Relaxed structures from a DFT study of As on O's site at the perfect basal screw dislocation in ZnO (P63mc)

They can include metastable forms and reference structures, such as a clean host or a free molecule. Learned potentials proposed many of the starting structures, and made any amorphous part.

The defect in the dipole's cell (AsO287Zn288, charge +2), relaxed in r2SCAN:
576
Lattice="16.8602 -15.5683 1.6174 16.7856 15.5684 -1.618 0 0 12.941" pbc="T T T"
Zn 10.491 8.121 -0.682
Zn 23.573 5.52 -0.57
O 23.591 7.48 -0.647
O 12.345 7.502 -0.476
Zn 21.727 8.117 -0.475
O 21.736 10.087 -0.458
Zn 12.434 10.603 -0.477
O 21.722 4.883 -0.393
Zn 12.363 5.51 -0.407
O 17.995 7.467 -0.388
Zn 16.127 8.08 -0.384
O 16.128 10.059 -0.383
Zn 17.999 10.685 -0.374
Zn 21.654 2.928 -0.262
O 16.126 4.867 -0.315
Zn 17.99 5.493 -0.314
O 17.981 12.661 -0.286
Zn 16.122 13.264 -0.274
O 12.339 2.295 -0.2
O 17.977 2.268 -0.168
Zn 16.105 2.895 -0.152
O 16.122 -0.313 0.099
Zn 17.983 0.299 0.06
Zn 12.382 0.334 0.183
O 3.922 2.288 0.219
Zn 16.112 -2.284 0.274
Zn 21.686 -2.323 0.299
Zn 30.099 2.945 0.281
O 12.384 -2.896 0.38
O 10.54 -0.28 0.413
O 23.587 -2.891 0.488
Zn 7.716 2.882 0.454
Zn 23.575 -4.901 0.572
Zn 10.534 -2.241 0.593
O 7.712 4.866 0.572
O 10.523 -5.481 0.71
Zn 26.356 5.532 0.763
O 27.355 -5.394 0.894
Zn 27.364 -2.816 0.877
O 26.245 2.216 0.879
O 9.539 7.5 0.926
Zn 6.806 -4.83 0.983
O 6.802 -2.856 1.021
Zn 9.543 5.501 0.987
Zn 24.514 8.14 0.97
O 24.513 4.886 1.067
O 20.799 7.483 1.144
Zn 13.322 8.06 1.149
O 13.334 10.047 1.143
Zn 4.941 -2.26 1.237
As 26.272 0.381 1.19
O 9.487 2.268 1.24
Zn 24.356 2.966 1.224
O 13.311 4.888 1.204
Zn 20.784 5.518 1.23
O 15.185 7.462 1.232
Zn 18.927 8.096 1.23
O 18.934 10.069 1.24
Zn 15.209 10.664 1.245
Zn 20.797 10.709 1.159
O 29.223 -2.93 1.251
Zn 6.786 0.371 1.294
O 18.932 4.869 1.303
Zn 15.186 5.483 1.301
O 15.18 12.646 1.341
Zn 18.925 13.286 1.333
O 4.945 -0.289 1.448
O 20.782 2.269 1.378
Zn 13.294 2.914 1.417
Zn 18.901 2.901 1.449
O 32.949 -0.325 1.524
O 24.54 -0.196 1.515
Zn 1.189 0.307 1.518
Zn 29.585 0.446 1.527
O 15.159 2.285 1.464
O 18.926 -0.324 1.685
Zn 15.185 0.315 1.715
Zn 20.769 0.312 1.677
O 15.138 -13.328 1.825
Zn 18.926 -12.663 1.79
O 13.326 -0.298 1.805
Zn 4.871 2.917 1.837
O 18.919 -10.693 1.944
O 15.182 -2.902 1.894
O 20.785 -2.92 1.931
Zn 18.907 -2.297 1.87
O 29.123 2.267 1.939
Zn 15.189 -10.062 1.982
Zn 20.787 -10.066 2.002
O 15.171 -8.1 2.028
Zn 18.909 -7.485 2.003
O 18.914 -5.509 1.975
Zn 15.181 -4.872 2.005
Zn 20.775 -4.903 2.033
Zn 13.317 -2.266 1.998
Zn 9.55 0.353 2.019
O 6.706 2.273 2.044
O 13.308 -10.694 2.116
O 20.782 -8.089 2.077
Zn 13.314 -7.455 2.135
O 13.316 -5.492 2.121
Zn 24.544 -2.352 2.079
O 24.546 -5.47 2.2
O 9.579 -2.864 2.213
Zn 6.744 5.473 2.192
O 9.583 -8.084 2.343
Zn 24.532 -7.481 2.255
Zn 9.592 -4.832 2.326
Zn 27.356 3.024 2.4
O 27.321 4.938 2.384
O 7.738 -5.463 2.603
Zn 26.381 -4.917 2.568
O 26.405 -2.819 2.559
Zn 7.75 -2.223 2.647
O 10.503 4.878 2.6
O 23.589 7.506 2.593
Zn 10.496 8.067 2.557
Zn 23.573 5.553 2.693
O 21.731 4.881 2.845
Zn 12.365 5.485 2.826
O 12.356 7.468 2.757
O 17.999 7.464 2.847
Zn 21.721 8.128 2.763
O 21.733 10.096 2.778
Zn 12.388 10.636 2.765
O 4.003 -2.886 2.85
Zn 30.184 -2.327 2.891
O 7.795 -0.25 2.872
O 23.552 2.26 2.863
Zn 10.483 2.91 2.856
O 16.126 4.868 2.917
Zn 17.991 5.491 2.922
Zn 16.13 8.073 2.852
O 16.139 10.05 2.853
Zn 18.006 10.68 2.863
O 17.997 12.655 2.949
O 12.338 2.292 3.03
Zn 21.674 2.924 3.005
Zn 16.134 13.252 2.968
O 2.133 -0.309 3.127
O 30.201 -0.345 3.14
Zn 3.998 0.336 3.068
O 17.975 2.272 3.066
Zn 16.104 2.896 3.081
Zn 32.106 0.289 3.186
O 16.129 -0.311 3.335
O 21.785 -0.331 3.272
Zn 17.988 0.305 3.301
Zn 23.576 0.355 3.332
O 17.971 -13.298 3.401
Zn 16.117 -12.675 3.43
Zn 12.378 0.33 3.415
O 3.92 2.286 3.449
O 17.981 -2.912 3.488
Zn 16.112 -2.282 3.512
Zn 21.717 -2.308 3.54
O 16.108 -10.711 3.597
O 21.735 -10.677 3.617
Zn 17.981 -10.075 3.56
O 17.972 -8.103 3.621
Zn 16.109 -7.471 3.646
O 16.112 -5.502 3.625
O 21.741 -5.497 3.649
Zn 17.977 -4.886 3.592
O 12.383 -2.895 3.616
O 10.537 -0.283 3.648
Zn 26.383 0.5 3.601
Zn 30.133 2.921 3.585
Zn 12.408 -10.02 3.74
Zn 21.73 -7.487 3.691
Zn 12.386 -4.862 3.741
O 23.618 -2.859 3.717
Zn 7.711 2.87 3.685
O 12.38 -8.069 3.761
Zn 23.584 -4.873 3.828
Zn 10.531 -2.245 3.83
O 7.705 4.852 3.802
O 23.595 -8.107 3.867
O 10.522 -5.474 3.947
Zn 10.518 -7.441 3.967
O 26.351 2.398 3.982
Zn 26.373 5.542 4.029
O 27.37 -5.501 4.127
Zn 6.806 -4.826 4.223
Zn 27.412 -2.324 4.238
Zn 9.54 5.468 4.223
O 9.536 7.457 4.165
Zn 24.517 8.142 4.218
O 6.801 -2.851 4.258
O 24.522 4.911 4.306
O 13.313 4.874 4.439
O 20.801 7.481 4.38
Zn 13.321 8.049 4.376
O 13.335 10.027 4.361
Zn 20.798 10.709 4.4
O 29.245 -2.952 4.491
Zn 4.939 -2.261 4.473
Zn 6.785 0.365 4.529
O 9.486 2.263 4.474
Zn 24.489 2.968 4.46
O 18.934 4.867 4.538
Zn 15.185 5.477 4.535
Zn 20.788 5.515 4.467
O 15.188 7.454 4.466
Zn 18.929 8.092 4.467
O 18.938 10.065 4.479
Zn 15.203 10.649 4.476
O 20.772 2.256 4.614
O 15.202 12.623 4.578
Zn 18.928 13.284 4.572
O 27.558 -0.406 4.743
O 4.943 -0.288 4.68
O 15.158 2.281 4.696
Zn 13.292 2.902 4.65
Zn 18.902 2.899 4.685
O 33.013 -0.342 4.781
Zn 1.232 0.31 4.761
Zn 29.36 0.315 4.815
O 18.957 -0.326 4.909
O 24.766 -0.239 4.895
Zn 15.181 0.312 4.947
Zn 20.807 0.3 4.898
Zn 18.923 -12.663 5.016
O 13.323 -0.301 5.038
O 15.175 -13.318 5.056
O 15.179 -2.904 5.129
Zn 18.915 -2.3 5.103
Zn 4.869 2.91 5.068
O 18.918 -10.693 5.176
Zn 15.195 -10.066 5.219
Zn 20.787 -10.07 5.234
Zn 18.912 -7.486 5.237
O 18.919 -5.509 5.207
Zn 15.181 -4.873 5.243
O 20.792 -2.917 5.153
Zn 13.314 -2.27 5.234
O 29.179 2.26 5.196
O 15.174 -8.102 5.264
O 20.783 -8.093 5.305
Zn 20.781 -4.9 5.267
Zn 24.595 -2.269 5.32
Zn 9.547 0.348 5.253
O 6.705 2.268 5.28
O 13.317 -10.699 5.351
Zn 13.318 -7.454 5.387
O 13.316 -5.49 5.364
O 24.55 -5.514 5.418
Zn 6.742 5.457 5.423
Zn 24.536 -7.506 5.486
O 9.579 -2.866 5.452
O 9.587 -8.07 5.59
Zn 9.594 -4.837 5.567
Zn 27.375 2.948 5.598
O 27.328 4.888 5.639
O 7.737 -5.46 5.843
Zn 26.4 -4.931 5.756
O 26.388 -2.943 5.799
O 10.505 4.864 5.84
O 23.59 7.491 5.835
Zn 10.496 8.044 5.782
Zn 7.75 -2.225 5.885
Zn 23.579 5.532 5.935
O 23.555 2.245 6.044
O 12.361 7.453 5.991
Zn 21.725 8.121 6
O 21.735 10.09 6.017
Zn 12.393 10.603 5.985
O 4.008 -2.886 6.09
Zn 30.203 -2.332 6.121
O 7.793 -0.252 6.11
Zn 10.483 2.898 6.093
O 21.732 4.874 6.082
Zn 12.367 5.473 6.06
O 18 7.46 6.083
Zn 16.13 8.066 6.086
O 16.138 10.041 6.089
Zn 18.003 10.678 6.098
Zn 21.694 2.912 6.226
O 16.124 4.864 6.152
Zn 17.989 5.488 6.154
O 17.999 12.652 6.188
Zn 16.133 13.254 6.2
Zn 4.013 0.336 6.311
Zn 26.453 0.301 6.256
O 12.34 2.287 6.267
O 17.968 2.267 6.296
Zn 16.099 2.893 6.314
O 30.282 -0.37 6.38
O 2.153 -0.313 6.377
Zn 32.122 0.295 6.413
O 21.804 -0.333 6.503
Zn 17.985 0.299 6.513
Zn 23.628 0.326 6.515
O 17.99 -13.296 6.638
O 16.126 -0.316 6.563
Zn 16.134 -12.673 6.676
O 17.978 -2.919 6.714
Zn 16.11 -2.287 6.746
Zn 12.377 0.325 6.651
O 3.928 2.286 6.69
O 16.112 -10.709 6.836
O 21.73 -10.685 6.849
Zn 17.985 -10.077 6.796
Zn 17.976 -4.893 6.824
Zn 21.729 -2.312 6.767
Zn 30.139 2.878 6.828
O 17.974 -8.105 6.854
Zn 16.109 -7.48 6.886
Zn 21.73 -7.497 6.923
O 16.11 -5.509 6.861
O 21.74 -5.513 6.877
O 12.382 -2.899 6.855
O 23.607 -2.898 6.912
O 10.535 -0.283 6.884
Zn 7.711 2.866 6.922
Zn 12.409 -10.056 6.987
O 12.381 -8.097 7.001
Zn 12.386 -4.866 6.984
Zn 23.595 -4.895 7.031
O 7.703 4.849 7.04
O 23.592 -8.126 7.099
Zn 10.531 -2.245 7.067
O 26.336 2.135 7.125
Zn 10.525 -7.452 7.216
O 10.524 -5.484 7.19
O 27.376 -5.534 7.35
Zn 26.378 5.497 7.266
Zn 27.415 -2.427 7.408
O 9.537 7.448 7.402
Zn 6.806 -4.828 7.465
O 6.803 -2.854 7.499
O 24.535 4.841 7.535
Zn 9.541 5.459 7.459
Zn 24.524 8.128 7.452
O 27.54 -0.474 7.64
Zn 24.523 2.881 7.638
O 20.798 7.476 7.615
Zn 13.323 8.04 7.607
O 13.335 10.018 7.6
Zn 20.797 10.706 7.636
O 29.261 -2.99 7.724
Zn 4.941 -2.261 7.713
O 9.488 2.267 7.716
O 13.313 4.872 7.679
Zn 20.782 5.509 7.696
O 15.191 7.451 7.704
Zn 18.928 8.091 7.702
O 18.936 10.064 7.716
Zn 15.201 10.646 7.704
Zn 6.79 0.367 7.771
O 20.763 2.254 7.831
O 18.927 4.865 7.773
Zn 15.186 5.474 7.771
O 15.194 12.621 7.813
Zn 18.926 13.283 7.809
O 4.949 -0.288 7.926
O 15.158 2.279 7.932
Zn 13.292 2.901 7.888
Zn 18.895 2.896 7.913
O 33.024 -0.344 8.027
Zn 29.321 0.248 7.984
Zn 1.234 0.309 8.001
O 18.928 -0.334 8.129
Zn 20.776 0.295 8.089
O 24.662 -0.339 8.173
Zn 15.181 0.31 8.177
O 15.203 -13.312 8.303
Zn 18.93 -12.665 8.258
Zn 18.911 -2.307 8.33
O 13.322 -0.3 8.274
Zn 4.872 2.912 8.31
O 18.918 -10.695 8.414
O 18.914 -5.515 8.44
O 15.177 -2.912 8.363
O 20.783 -2.932 8.37
O 29.149 2.196 8.432
Zn 15.188 -10.083 8.461
Zn 20.788 -10.079 8.468
O 15.173 -8.115 8.503
O 20.782 -8.103 8.537
Zn 18.912 -7.491 8.472
Zn 15.177 -4.883 8.478
Zn 20.779 -4.912 8.489
Zn 13.316 -2.268 8.47
Zn 24.542 -2.348 8.541
Zn 9.551 0.353 8.492
O 6.71 2.272 8.523
O 13.319 -10.731 8.604
Zn 13.313 -7.48 8.63
O 13.314 -5.512 8.603
O 24.54 -5.536 8.644
Zn 24.535 -7.526 8.712
O 9.58 -2.868 8.69
Zn 6.744 5.459 8.661
O 9.589 -8.111 8.832
Zn 9.593 -4.836 8.803
Zn 27.304 2.788 8.767
O 27.297 4.746 8.873
Zn 26.394 -4.958 8.955
O 26.367 -2.967 9.002
Zn 10.499 8.043 9.007
O 7.742 -5.473 9.08
Zn 7.752 -2.223 9.123
Zn 26.381 0.095 9.059
O 10.503 4.877 9.085
Zn 23.579 5.502 9.141
O 23.592 7.466 9.062
O 12.362 7.46 9.229
Zn 21.731 8.112 9.232
Zn 12.391 10.605 9.211
O 4.006 -2.889 9.328
Zn 30.194 -2.346 9.342
O 7.798 -0.251 9.349
O 23.544 2.242 9.25
Zn 10.485 2.909 9.335
O 21.725 4.871 9.314
Zn 12.37 5.477 9.298
O 17.996 7.463 9.319
Zn 16.128 8.071 9.321
O 16.133 10.049 9.327
O 21.737 10.083 9.251
Zn 18.001 10.68 9.331
Zn 21.679 2.909 9.441
O 16.122 4.865 9.391
Zn 17.987 5.49 9.39
O 17.987 12.655 9.424
Zn 16.124 13.253 9.428
O 12.341 2.295 9.508
O 17.968 2.265 9.531
O 30.24 -0.38 9.597
O 2.148 -0.314 9.624
Zn 4.008 0.337 9.552
Zn 32.083 0.29 9.622
Zn 16.099 2.893 9.551
O 21.693 -0.353 9.724
Zn 17.974 0.295 9.741
Zn 23.506 0.308 9.666
O 16.115 -0.318 9.797
O 17.999 -13.297 9.882
Zn 16.144 -12.675 9.922
O 17.979 -2.923 9.948
Zn 12.382 0.333 9.889
O 3.928 2.288 9.93
Zn 17.986 -10.078 10.034
Zn 16.111 -2.289 9.979
Zn 21.702 -2.326 9.993
Zn 30.117 2.872 10.027
O 16.115 -10.711 10.081
O 21.732 -10.682 10.09
O 17.976 -8.107 10.092
Zn 16.109 -7.486 10.12
O 16.11 -5.515 10.097
O 21.715 -5.531 10.111
Zn 17.975 -4.898 10.057
O 23.568 -2.955 10.147
O 12.383 -2.899 10.09
O 10.54 -0.278 10.121
Zn 12.365 -10.11 10.218
O 12.366 -8.143 10.238
Zn 21.722 -7.513 10.156
Zn 12.385 -4.864 10.214
Zn 7.716 2.883 10.163
O 23.592 -8.122 10.338
Zn 23.572 -4.937 10.251
Zn 10.534 -2.239 10.301
O 7.711 4.869 10.282
Zn 10.524 -7.455 10.443
O 10.525 -5.492 10.423
O 26.269 2.046 10.476
Zn 26.364 5.486 10.462
O 27.369 -5.527 10.576
Zn 27.398 -2.457 10.591
O 27.477 -0.487 10.584
Zn 6.806 -4.832 10.696
O 6.803 -2.858 10.733
Zn 9.546 5.495 10.701
O 9.543 7.496 10.651
Zn 24.522 8.119 10.676
O 24.523 4.844 10.766
O 20.797 7.479 10.848
Zn 13.323 8.049 10.841
O 13.331 10.037 10.835
Zn 4.941 -2.26 10.948
Zn 24.465 2.894 10.857
O 13.311 4.887 10.923
Zn 20.78 5.513 10.926
O 15.187 7.458 10.941
Zn 18.927 8.095 10.936
Zn 15.203 10.665 10.938
Zn 20.796 10.704 10.867
O 29.238 -2.981 10.962
Zn 6.789 0.373 11.004
O 9.489 2.272 10.953
O 18.926 4.866 11.008
Zn 15.188 5.48 11.01
O 18.933 10.068 10.95
O 15.168 12.649 11.049
Zn 18.924 13.285 11.041
Zn 29.224 0.271 11.14
O 20.767 2.257 11.066
Zn 13.294 2.913 11.129
Zn 18.891 2.898 11.147
O 4.949 -0.289 11.163
Zn 1.205 0.305 11.234
O 15.16 2.283 11.171
O 24.414 -0.395 11.318
O 32.979 -0.341 11.254
Zn 20.728 0.294 11.323
O 18.891 -0.338 11.37
Zn 15.187 0.313 11.417
O 15.182 -13.318 11.536
Zn 18.93 -12.666 11.503
O 13.326 -0.298 11.511
Zn 4.874 2.918 11.548
O 15.181 -2.91 11.6
O 20.78 -2.935 11.618
Zn 18.904 -2.309 11.567
O 18.92 -10.695 11.654
Zn 15.175 -10.086 11.693
Zn 20.788 -10.075 11.709
O 15.168 -8.118 11.737
Zn 18.911 -7.489 11.71
O 18.91 -5.514 11.68
Zn 15.177 -4.881 11.71
Zn 20.775 -4.915 11.727
Zn 13.319 -2.264 11.703
Zn 26.168 0.299 11.705
Zn 9.553 0.359 11.728
O 29.119 2.2 11.655
O 13.304 -10.741 11.84
O 20.782 -8.098 11.783
Zn 13.309 -7.48 11.844
O 13.315 -5.513 11.83
Zn 24.49 -2.358 11.759
O 6.71 2.276 11.755
O 24.514 -5.521 11.894
O 9.579 -2.866 11.921
Zn 27.322 2.9 11.928
Zn 6.745 5.475 11.904
Zn 24.525 -7.519 11.953
Zn 9.59 -4.833 12.031
O 9.589 -8.126 12.055
O 27.293 4.809 12.104
Zn 26.364 -4.981 12.156
O 26.35 -2.939 12.215
O 7.742 -5.481 12.31
O 10.506 4.887 12.316
Zn 7.753 -2.22 12.354
O 23.546 2.278 12.516
O 4.002 -2.89 12.559
Zn 30.175 -2.332 12.564
O 7.798 -0.249 12.581
Zn 10.486 2.919 12.568
O 30.094 -0.344 12.821
Zn 3.997 0.337 12.781
Zn 23.399 0.347 12.828
Zn 32.042 0.285 12.833
O 2.134 -0.312 12.85
O 21.638 -0.354 12.974
O 17.979 -13.3 13.117
Zn 16.124 -12.679 13.152
O 17.982 -2.915 13.193
O 16.109 -10.715 13.312
O 21.737 -10.676 13.328
Zn 17.98 -10.077 13.268
O 17.972 -8.106 13.328
Zn 16.108 -7.477 13.348
O 16.11 -5.507 13.33
Zn 17.976 -4.89 13.296
Zn 12.37 -10.061 13.439
Zn 21.723 -7.494 13.397
O 21.726 -5.506 13.356
Zn 12.385 -4.862 13.442
O 12.366 -8.108 13.467
O 23.593 -8.101 13.586
Zn 10.515 -7.444 13.666
